Calculated properties

a vacuum-separated ZrO₂ (101) slab containing 5 cation planes and constructed from the tetragonal structure (space group P42/nmc) (indexed on a 3.6 × 3.6 × 5.2 Å cell, with 2 × (O replaced by NH) on each face per 45 Å² cell) was studied in r2SCAN+rVV10 (remark: not checked against measurements), where its effective CN in cation plane 1, numbered from the surface inward and averaged over both faces equals 6.2, its effective CN in cation plane 2, numbered from the surface inward and averaged over both faces equals 7.0 and its effective CN in cation plane 3, numbered from the surface inward and averaged over both faces equals 6.9.
a vacuum-separated Hf₀.₅Zr₀.₅O₂ (112) slab containing 16 cation planes and constructed from the tetragonal structure (space group P42/nmc) (indexed on a 3.6 × 3.6 × 5.2 Å cell, Hf and Zr in alternate planes, bare) was studied in r2SCAN+rVV10 (remark: not checked against measurements; it may have no barrier to the lower form; only metastable), where its effective CN in cation plane 1, numbered from the surface inward and averaged over both faces equals 5.2, its effective CN in cation plane 2, numbered from the surface inward and averaged over both faces equals 5.9, its effective CN in cation plane 3, numbered from the surface inward and averaged over both faces equals 6.6, its effective CN in cation plane 4, numbered from the surface inward and averaged over both faces equals 6.3, its effective CN in cation plane 5, numbered from the surface inward and averaged over both faces equals 6.7 and its effective CN in cation plane 6, numbered from the surface inward and averaged over both faces equals 6.6.